Computed values

4H-silicon carbide, Fe-for-Si substitution (Fe_{Si}), polytype 4H, site Si_h, charge state 0, N_def = 1E20 cm^-3 by r2SCAN + T-matrix and Boltzmann transport (remark: this method missed its lab check) → lattice thermal conductivity perpendicular to the c axis at 300 K 260 W/m-K, lattice thermal conductivity along the c axis at 300 K 228 W/m-K